DFT results

am-InGaZnO4, O atom (neighbours Zn at 1.87 Å (which has 4 O), Zn at 1.93 Å (5 O), Ga at 1.95 Å (5 O); 2.6 Å from the defect) at interstitial H (charge -1; as H on metal; nearest metals Ga at 1.8 Å, In at 1.9 Å, Ga at 2.7 Å, Zn at 3.0 Å and In at 3.1 Å) by r2SCAN ΔSCF (remark: not checked against measurements; a learned potential made the glass; usually not the lowest form at this charge; without the cell's charged background, about 0.2 eV higher per unit of positive charge) → E_B(O 1s) − ⟨E_B(O 1s, defect-free film)⟩ -0.54 eV
Si(100)-(2×1):F with one F per dimer atom, etch step (*Si)2(*SiF)SiF + HF(g) → (*Si)(*SiF)SiF2 + *SiH (HF breaking the Si-Si back bond; doped with As; As in place of a subsurface Si, two bonds from the site), 1.18 nm² surface cell by r2SCAN+rVV10 (remark: a state is metallic, and so sensitive to the k-mesh; for very heavy doping, and the dopant's effect is uncertain by about 0.1 eV) → outward supercell dipole with surface-bound products minus that of the starting surface -0.01 e Å
the aqueous oxidation of the Si-Si bond of Si(OSiH3)3-SiH3 (a cluster model of silicon under its native oxide) by H2O2, 3 further explicit waters, etchant at 1 mol/L, one-step oxidation by ωB97M-V/SMD//B3LYP-D4 (remark: this method missed its lab check) → Gibbs free energy barrier at 25 °C (largest rise from the reactants or any preceding minimum) 114.8 kJ mol⁻¹, log10 of the Eyring rate constant per bond (s⁻¹) at 25 °C and 1 M etchant -7.3, dilute-limit log k at 25 °C (k = second-order Eyring rate constant per bond in M⁻¹ s⁻¹) -7.3
unsupported (010) thin film of polar orthorhombic HfO2 (space group Pmn21) with a thickness of 4 metal-atom layers, indices in the a, b, c = 3.4, 5.1, 3.8 Å setting, adsorbate-free by r2SCAN+rVV10 (remark: not checked against measurements) → mean bond length in cation plane 1 from each surface, averaged over both sides 2.062 Å, mean bond length in cation plane 2 from each surface, averaged over both sides 2.110 Å
AlMe2Cl adsorbed on bare α-quartz SiO2(0001), closed by siloxane bridges, molecular adsorption, coverage 0.70 nm⁻² by HSE06-D3//r2SCAN+rVV10 (remark: not checked against measurements) → E_ad with ½ E([AlMe2Cl]2) as the gas-phase reference 0.04 eV
SiC [P6_3mc, hexagonal], interstitial Cu at the triple Shockley stacking fault (5,3) on (0001), 4H host, Zhdanov sequence running toward the Si-terminated surface, +1 charge state, energy zero at its ground-state bulk site on the polar SF's lower-energy side by PBEsol on rescaled r2SCAN geometries (VASP) (remark: not checked against measurements; uncertain by about 0.01 eV from the potential step across the fault) → site energy E_site for a position adjacent to 4 C and offset 2.2 Å from the middle of the fault toward the anion-polar face 0.105 eV, site energy E_site for a position adjacent to 4 C and offset 4.7 Å from the middle of the fault toward the anion-polar face 0.042 eV
hydroxylated hexagonal La2O3(0001), with 10.0 OH per nm², reaction O-H* + O-Hf(C5H5)(NMe2)2* → (O)2Hf(C5H5)(NMe2)* + HNMe2 (later ligand exchange; following O-H* + HfCp(NMe2)3 → O-Hf(C5H5)(NMe2)2* + HNMe2; the grafted Hf is bonded to one O and one OH of the surface), 1.20 nm² cell by r2SCAN+rVV10 → new Hf-O bond length in the product 2.00 Å
Ru(0001) covered by one pseudomorphic Co monolayer by RPBE (remark: the added element's arrangement is assumed) → workfunction 4.39 eV
bare (100) face of TiN, W atom (bonded to 6 F, and to N of the surface) of intact adsorbed WF6, adsorbed at a surface density of 0.86 × 10¹⁴ per cm² by r2SCAN on r2SCAN+rVV10 geometries → Bader atomic charge q(W) in the electronic ground state 2.68 e, QTAIM charge of W in the presence of the core hole, including the hole's charge 2.31 e, Bader electrons gained by the adsorbate upon core-hole creation (overestimates the charge transfer) 1.18
c-In2O3, cobalt-for-indium substitution, most stable geometry for each charge state by r2SCAN (remark: the supercell may bias an open shell's anisotropy; not checked against measurements) → lowest principal value of the force dipole tensor at defect charge q = 0 (positive when it dilates the crystal) -8.7 eV, P_2 (q = 0), elastic dipole tensor eigenvalue with P_1 ≤ P_2 ≤ P_3 (positive for expansion) -8.1 eV, P_1 in the 0 charge state (elastic dipole principal values ordered P_1 ≥ P_2 ≥ P_3, positive for dilatation of the crystal) -7.6 eV
Mo(110) clean surface, reaction BH3 → BH2* + H* (dissociative adsorption), 1.12 nm² surface cell by RPBE//r2SCAN+rVV10 (remark: r2SCAN+rVV10 missed its lab check on barriers) → activation energy from the adsorbed state 0.35 eV, ΔE‡ measured from the infinitely separated reactants -2.08 eV, activation energy of the reverse reaction 0.25 eV
o-Hf0.5Zr0.5O2 (Pca2₁, polar), epitaxially strained to the (001) plane of the polar phase at -3% biaxial strain, in its own lowest-energy orientation, single Hf16Zr16O64 SQS by PBEsol (remark: not checked against measurements) → energy referenced to the polar Pca21 film -63.0 meV per formula unit